Computed values

Task: estimate the optB88-vdW//r2SCAN+rVV10 result for the reaction MoO2Cl2 → MoO2Cl2* (between the inhibitors) at a full inhibitor layer of C6H6 (bound by C6H6 → C6H5* + ½ H2; 2.6 per nm²) on bare Mo(110) (1.54 nm² cell) (remark: not checked against measurements; the inhibitors move aside, over an unknown barrier).
Answer: reaction energy from the separated reactants to the adsorbed products -1.89 eV

Task: estimate the HSE06 (relaxed in HSE06) result for interstitial H in amorphous In-Zn oxide (In:Zn = 2:1) (remark: a learned potential made the glass; not checked against measurements).
Answer: σ of the lowest one-hop proton barrier to another O over sites, charge +1 0.31 eV

Task: estimate the HISS result for interstitial Zn in diamond-cubic Ge (space group Fd-3m) (net spin 0 μB at charge +2 and 1 μB at charge +1) (remark: such barriers missed their lab check, and real ones can be far lower).
Answer: ΔE_b for hole capture, q = +1 (classical, from potential energy curves along the configuration coordinate) 0.81 eV and Marcus hole-capture barrier, q = +1 0.99 eV

Task: estimate the r2SCAN+rVV10 result for atomic F adsorbed on bare GaN(10-10) (coverage 1.01 per nm²).
Answer: surface deformation energy 0.76 eV, interaction term of the adsorption energy, with adsorbate and surface in their deformed geometries -4.72 eV, ΔE_c,nl on adsorption (nonlocal dispersion term) -0.05 eV, ΔZPVE upon adsorption 0.05 eV and highest harmonic vibrational frequency of the adsorbate 656 cm⁻¹

Task: estimate the rev-vdW-DF2 result for few-layer MoS2 (5 layers, AbA BcB AbA BaB AbA stacking order) (sites lettered from the bottom, anions in capitals) (remark: not checked against measurements).
Answer: change in average atomic-site electrostatic potential from layer 1 to layer 2 (numbered from the bottom up) -51.3 mV, change in average atomic-site electrostatic potential from layer 2 to layer 3 (numbered from the bottom up) 60.1 mV, change in average atomic-site electrostatic potential from layer 3 to layer 4 (numbered from the bottom up) -0.4 mV and change in average atomic-site electrostatic potential from layer 4 to layer 5 (numbered from the bottom up) -8.7 mV

Task: estimate the r2SCAN+rVV10 result for single Ca adatom on free-standing pristine graphene (remark: this method missed its lab check; may not be converged).
Answer: binding energy at the most stable site, relative to the free atom (positive = bound) 1.19 eV, transition-state energy relative to the isolated atom, for passage through the sheet 10.22 eV, adsorption energy at the most stable site relative to bulk Ca, negative if more stable than the bulk 1.04 eV and energy relative to bulk Ca at the transition state for passing through 12.46 eV

Task: estimate the PBEsol result for B in an interstitial site of the Σ3 (111)[1-10] symmetrical tilt boundary in CsCl-structured NiAl (one solute atom per 0.57 nm²) (remark: not checked against measurements).
Answer: interstitial segregation energy from bulk NiAl at the lowest-energy segregation site (negative if exothermic) -1.46 eV

Task: estimate the r2SCAN+rVV10 result for the reaction Si-O + H2O → Si-OH + H-O of one molecule with one Si-O bond in amorphous HfSiO4 (at one 1.62 Å bond picked as typical, with the attacked Si bonded to 4 O, and the leaving O to 2 Si at an angle of 140° to the bond, in the product) (remark: a learned potential made the glass; other bonds change too).
Answer: interatomic distance from the attacked Si center to the leaving-group O 3.99 Å, d(Si–O) between the attacked atom and the O from the molecule 1.66 Å, interatomic distance between the reacting molecule's O and the migrating H 1.61 Å and separation between the departing oxygen and the hydrogen being transferred 0.99 Å

Q: What does DD-PBE0 on r2SCAN+rVV10 geometries give for perovskite SrTiO3 with 1 La for Sr and 1 Al for Ti in 8 formula units (one quasi-random cell, stress-free, space group P1) (remark: not checked against measurements)?
A: The computed bandgap is 3.43 eV.

Q: What does PBEsol give for Gd-doped antipolar orthorhombic Pbca Hf0.5Zr0.5O2 with 6.25% Gd on the cation sites and 1.56% charge-compensating O vacancies on the O sites (clamped to the polar phase's (001) plane at -3% biaxial strain, in its own lowest orientation, one quasi-random Hf15Zr15Gd2O63 cell) (remark: not checked against measurements)?
A: The pseudocubic lattice parameter, shortest axis is 4.901 Å, the median of the three pseudocubic lattice parameters is 5.101 Å and the largest pseudocubic lattice parameter is 5.300 Å.

Q: What does r2SCAN+rVV10 give for the reaction [S]* + HfCl4 → Cl* + [S]HfCl3* at a full inhibitor layer of benzenethiol (bound by PhSH → C6H5* + S* + ½ H2; 2.0 per nm²) on clean W(110) (1.48 nm² cell)?
A: The Bader charge on the reacting W atom in the transition state is 0.28 e, the Bader charge on the reacting S atom in the transition state is -1.02 e, the Bader charge on the reacting Hf atom in the transition state is 2.36 e and the Bader charge on the reacting Cl atom in the transition state is -0.62 e.

Q: What does DD-r2SCAN give for Zr_Hf in monoclinic hafnium(IV) oxide (space group P2_1/c, No. 14) (net spin 0 μB at charge 0 and 1 μB at charge -1) (remark: such values missed their lab check)?
A: The lattice relaxation energy in charge state 0, starting from the relaxed structure of charge state -1 is 0.96 eV, the S_HR in charge state 0, from the geometry of charge state -1 is 19, the effective phonon energy ħΩ in charge state 0, along the 0/-1 configuration coordinate is 42 meV and the effective phonon energy ħΩ in charge state -1, along the 0/-1 configuration coordinate is 38 meV.

Q: What does PBE0-D3(BJ)//ωB97X-D3(BJ) give for TiH(g) + e⁻ → Ti(g) + H⁻(g) (remark: not checked against measurements; a ground state's spin is unsure)?
A: The thermochemical reaction threshold ΔE(0 K) is 1.97 eV.

Q: What does r2SCAN+rVV10 give for Ir(111)-supported Mo2 cluster (lowest form found, unreacted with the surface) (remark: this method missed its lab check)?
A: The cluster binding energy per atom vs. separated adatoms on the surface (positive = bound) is -0.07 eV, the reaction energy for cluster(N) → cluster(N−1) + isolated adatom, all adsorbed is -0.13 eV, the ΔE per atom relative to bulk metal is 1.22 eV and the energy released per atom on forming the adsorbed cluster from free gas-phase atoms (positive if exothermic) is 4.77 eV.

Q: What does r2SCAN-D4//PBE0-D3(BJ) give for the gas-phase reaction SiMe(NMe2)3 + NH3 → SiMe(NH2)(NMe2)2 + HNMe2 (remark: not checked against measurements)?
A: The ΔH(298 K) of reaction is 3.6 kJ mol⁻¹.

Q: What does scalar-relativistic r2SCAN give for an isolated He⁰–Cd⁰ atom pair (lowest electronic state found, spin-unrestricted)?
A: The ⟨S²⟩(R = 0.07 Å) is 2.01, the ⟨S²⟩(R = 0.1 Å) is 2.00, the ⟨S²⟩(R = 0.125 Å) is 2.00, the ⟨S²⟩(R = 0.15 Å) is 2.00, the ⟨S²⟩(R = 0.2 Å) is 2.00 and the ⟨S²⟩(R = 0.25 Å) is 2.00.

Q: What does r2SCAN+rVV10 give for the 180-degree domain wall lying in (010) in ferroelectric Pca21 Hf0.5Zr0.5O2 (with the tetragonal pattern reversed and the polar layers shifted by half a cell, cations ordered in planes that alternate along c, at -1% biaxial strain across the polar axis)?
A: The mean bond length d_av of Hf away from the domain wall is 2.135 Å, the mean bond length d_av of Zr away from the domain wall is 2.150 Å, the d_mean(Hf) at the domain wall is 2.136 Å, the d_mean(Zr) at the domain wall is 2.151 Å, the mean bond length about Hf atoms at the energy maximum along the wall-migration path is 2.178 Å and the mean bond length about Zr atoms at the energy maximum along the wall-migration path is 2.190 Å.

Q: What does r2SCAN give for an Ru atom dissolved interstitially in amorphous Hf2Si2O5N2 (charge 0, mean over cells' lowest sites) (remark: a learned potential made the glass)?
A: The net Bader charge of Ru is 0.24 e and the total spin magnetic moment is 0 μB.

Task: estimate the r2SCAN with half a core hole result for an O atom (neighbours Ga at 1.82 Å (which has 4 O), Zn at 1.95 Å (5 O), Zn at 2.00 Å (4 O)) in a-In–Ga–Zn–O with cation ratio In:Ga:Zn = 5:1:3 (defect-free, quenched sample 4, 1 eV broadening, energy scale calibrated to ZnO's measured peak) (remark: not checked against measurements; a learned potential made the glass).
Answer: O K-edge σ_abs at peak 1 of 3 0.75 Mb, O K-edge XAS peak cross-section (peak 2 of 3) 1.14 Mb and σ_peak (O K-edge XAS, peak 3 of 3) 0.59 Mb

Q: What does HISS give for a Si dangling bond (backed by three N) near the interface of Si3N4 on the polar faces of GaN (5.1 Å into the amorphous Si3N4 from interface 2, the N face, (000-1), of GaN against Si3N4, total charge 0, reaction: Si-H + H′2 → Si-H′ + HH′) (remark: one path at one site in one model; a route with other bond changes is lower; not checked against measurements)?
A: The barrier for the forward reaction is 3.02 eV and the reverse activation energy is 3.02 eV.

Q: What does RPBE on rescaled r2SCAN geometries give for a free-standing (100) slab, 1.15 nm thick, of zirconium(III) nitride (ZrN) (space group Fm-3m, No. 225) (5 atomic layers, 300 K, current along [011]) (remark: not checked against measurements)?
A: The width-normalised ballistic conductance for a chemical potential shift of -0.2 eV is 14.4 G₀/nm, the width-normalised ballistic conductance for a chemical potential shift of -0.1 eV is 14.9 G₀/nm, the width-normalised ballistic conductance for a chemical potential shift of +0.1 eV is 15.4 G₀/nm and the width-normalised ballistic conductance for a chemical potential shift of +0.2 eV is 15.2 G₀/nm.

Task: estimate the optB88-vdW//rev-vdW-DF2 result for the reaction H2O* + O* → 2 OH* on Si-terminated CoSi2(111) (remark: not checked against measurements).
Answer: ΔE_r (each adsorbed species calculated separately) -0.96 eV

Task: estimate the HSE06 on r2SCAN geometries result for an In atom (bonded to 6 O; 2.12 Å from the defect) at an O vacancy (charge +2; the missing O was bonded to 1 In and 2 Ga; nearest metals Ga at 2.1 Å, In at 2.1 Å, Ga at 2.2 Å, Ga at 2.6 Å and Ga at 3.4 Å) in amorphous InGaO_x (In/Ga = 1/2) (remark: such values missed their lab check, which had only other elements; a learned potential made the glass; includes a lasting rearrangement of the glass).
Answer: indium-115 quadrupolar coupling C_Q -116 MHz

Task: estimate the PBEsol (partly with r2SCAN force constants) + T-matrix and Boltzmann transport result for O_C in diamond (carbon) (neutral, 2 unpaired electrons, 1e20 defects/cm³) (remark: the same calculation in r2SCAN missed its lab check; leaves out scattering by the defect's spin or reorientation; from a small supercell, whose images affect the defect strongly).
Answer: mean phonon-defect scattering rate at 4 THz (mass perturbation only) 0.0051 ns⁻¹, mean phonon-defect scattering rate at 6 THz (mass perturbation only) 0.028 ns⁻¹, mean phonon-defect scattering rate at 8 THz (mass perturbation only) 0.097 ns⁻¹, mean phonon-defect scattering rate at 12 THz (mass perturbation only) 0.71 ns⁻¹, mean phonon-defect scattering rate at 16 THz (mass perturbation only) 4.5 ns⁻¹ and mean phonon-defect scattering rate at 24 THz (mass perturbation only) 9.6 ns⁻¹

Task: estimate the PBE0-D3(BJ)//ωB97X-D3(BJ) result for the precomplex for the vapor-phase conversion of Al(CH3)3 and SiH(OSiH3)3 into Al(Si(OSiH3)3)(CH3)2 and CH4 (singlet; second reactant: a molecular model of a hydride; surface modeled: silica) (remark: not checked against measurements).
Answer: enthalpy at 298 K with respect to the infinitely separated reactants -58.4 kJ mol⁻¹

Q: What does r2SCAN give for V3B2 (space group P4/mbm)?
A: The length of lattice vector a is 5.701 Å and the c is 3.005 Å.
Experimentally, V3B2 (P4/mbm) has a = 5.746, c = 3.032 Å.

Task: estimate the rev-vdW-DF2 with spin-orbit coupling result for a 3-layer stack of GaS in AbbA BccB CbbC stacking (sites lettered from the bottom, anions in capitals) (remark: not checked against measurements).
Answer: change in average atomic-site electrostatic potential from layer 1 to layer 2 (numbered from the bottom up) -9.3 mV and change in average atomic-site electrostatic potential from layer 2 to layer 3 (numbered from the bottom up) -6.8 mV

Q: What does r2SCAN give for a free-standing (100) slab, 1.33 nm thick, of elemental rhodium (Rh) (space group Fm-3m, No. 225) (7 atomic layers, 300 K, current along [011]) (remark: not checked against measurements)?
A: The Sharvin conductance per unit width is 29.7 G₀/nm, the Sharvin conductance per unit cross section G_Sh/A is 1.73 ×10¹⁵ S/m², the ballistic conductance per unit area relative to bulk is 0.747 and the (σ/τ)/(σ/τ)_bulk at equal constant τ is 0.593.

Q: What does HSE06 give for Zn on Ga's site next to Zn on Ga's site in InGaZnO4 (space group P2/m) (Ga and Zn ordered in rows, charge +1, spin 3/2, about Cs symmetry, nucleus: O with 2 Ga at 1.91 to 2.15 Å and 2 Zn at 1.98 to 2.01 Å, 4.32 Å from the atom with the most spin, mean of 2 alike)?
A: The ¹⁷O hyperfine coupling (A_xx + A_yy + A_zz)/3 is -4.13 MHz, the uniaxial hyperfine constant b of the oxygen-17 nucleus (A∥ = a + 2b) is -4.43 MHz, the local spin population from Voronoi analysis is 0.075 electrons, the s-projected spin magnetization within the atom's PAW sphere is 0.002 electrons and the p contribution to the site's PAW-sphere spin magnetisation is 0.069 electrons.

Q: What does r2SCAN+rVV10 give for the reaction TiCl4 → TiCl3* + Cl* at a full inhibitor layer of aniline (bound by aniline → C6H6N* + ½ H2; 1.9 per nm²) on clean Ru(0001) (1.57 nm² cell) (remark: not checked against measurements)?
A: The transition-state energy relative to the separated reactants is -2.76 eV, the reaction barrier from the adsorbed state is 0.04 eV, the E_TS(inhibited) − E_TS(uninhibited), each at its best site is 0.57 eV and the reaction energy from the separated reactants to the adsorbed products is -2.91 eV.

Q: What does ωB97M-V//ωB97X-D3(BJ) give for cleavage of free NH2Cl⁺ into NH2 and Cl with the charge retained on the Cl fragment (remark: not checked against measurements)?
A: The E_diss at 0 K is 6.07 eV.

Q: What does r2SCAN on r2SCAN+rVV10 geometries give for the adsorbed product of the step N-Hf(NEtMe)3* + NH3 → N-Hf(NH2)(NEtMe)2* + HNEtMe (earlier: Hf(NEtMe)4 binds at N-H and loses NEtMe as HNEtMe) on β-Si3N4(0001) with 6.0 NH2 and 6.0 NH per nm² (coverage 0.67 per nm²) (remark: the product may have lower forms)?
A: The change in vacuum level on adsorption (after minus before) is 0.57 eV.